Within DD-PBE0, a substitutional P impurity at the O site (P_O) (next to 1 Zn) in orthorhombic ZnSr2O3 (#71) (1-in-15 replacement) is found to have a theoretical widest band gap in the vicinity of the Fermi level of 2.188 eV, a theoretical HOMO-LUMO gap of 2.188 eV, a cell spin magnetic moment of 1 μ_B and a largest local spin magnetic moment μ_spin of 0.390 μ_B. The (010) surface of LaSeO3F (P21/m) (3.7 Å film) was studied in HSE06, where its surface energy per unit area equals 0.5 J m-2. A substitutional In impurity at the Hg site (In_Hg) in orthorhombic HgLiCsSe2 (#67) (1-in-6 replacement) was studied in r2SCAN+D3(BJ)-ATM, where its substitution energy equals 0.9 eV. A substitutional Sn impurity at the Al site (Sn_Al) (next to 8 Al, 2 Cu and 2 Ti) in tetragonal Al9CuAgTi (#99) (1-in-36 replacement) was studied in PBEsol, where its average DOS within approximately ±0.4 eV of the Fermi level equals 0.379 states/eV per atom. Within r2SCAN+rVV10+SOC, Sn substituting for Ge in Ag2HgGeSSe3 (Cm) (1 in 4) (remark: doubtful: it includes the strain energy of another functional's geometry) is found to have a substitution energy of -0.2 eV. A substitutional Ge impurity at the Pb site (Ge_Pb) (8-fold site) in orthorhombic lead(II) zirconate (#55) (1-in-8 replacement) was studied in PBEsol, where its substitution energy equals 0.3 eV. Within WC, La substituting for Ba in BaCu2S2 (I4/mmm) (1 in 5) (remark: doubtful) is found to have a cell spin magnetic moment of 0.407 μ_B and a largest local spin magnetic moment μ_spin of 0.089 μ_B. The (110) facet of tetragonal Na3BrI2 (#139) (film thickness 9.4 Å) was studied in r2SCAN-L, where its EA equals 1.7 eV.